According to r2SCAN+rVV10, SbSiI7 (P63) has a mass density of 4.46 g/cm³, a decomposition energy ΔEd (compound minus competing phases) of 22 meV/atom and a cohesion energy of 2.34 eV per atom.
At the r2SCAN level, Rb3GdF6 (I4/m) (remark: the magnetic order is undecided) shows a maximum local magnetic moment of 6.83 μ_B, a magnetic polarization J of 0.38 T and an energy of the lowest non-ferromagnetic order relative to the ferromagnetic state of 0.0 meV per magnetic atom.
At the r2SCAN level, Li3Ir3In2 (Pn-3m) (without spin polarization) shows a ΔHf of -0.23 eV per atom.
At the r2SCAN level, CoNiAs (P4/nmm) (no spin) shows an atomic volume of 11.9 Å³ per atom.
According to G0W0 with the Bethe-Salpeter equation (from r2SCAN), Ga2(BO3)F3 (P31c) (remark: estimated for the indirect exciton, with the direct one at 7.29 eV) has a calculated optical gap E_opt from G_0W_0 plus the Bethe-Salpeter equation of 7.16 eV.
According to r2SCAN+rVV10, Li2SnN2 (P-3m1) has a ΔHf of -0.43 eV per atom.
At the HSE06 level, Li9Ta3N8 (P-3m1) shows a calculated electronic band gap of 1.89 eV.
According to r2SCAN, Zr5TiO2 (C2) has an atomic volume of 17.3 Å³ per atom.
According to r2SCAN+rVV10, Ag2In2GeS6 (Cc) has a calculated smallest direct gap of 1.30 eV. Experiment gives it an optical gap of 1.96 eV (single crystal, 300 K).
At the an optimally tuned hybrid (PBE-based, with a spin-orbit correction) level, double perovskite barium zinc tungstate shows a calculated band gap indirectness (E_dir − Eg) from the optimally tuned hybrid of 0.11 eV.
According to HSE06, Sn2P2SeS5 (Pc) has a calculated electronic band gap of 2.67 eV.
At the r2SCAN level, PrBS3 (C2/c) (remark: 4f moments left out) shows a magnetic moment per atom of 0.00 μB per atom.
At the HSE06 level, NaLiS (P-43m) shows a calculated electronic band gap of 4.20 eV.
At the r2SCAN level, Ba3La2Cu4O10 (I4mm) shows a calculated electronic band gap of 0.14 eV.
At the r2SCAN level, BaMn2As2O (P4/mmm) shows a magnetic moment per atom of 0.00 μB per atom.
At the r2SCAN level, NaBaCeBiO6 (F-43m) shows a magnetic moment per atom of 0.00 μB per atom.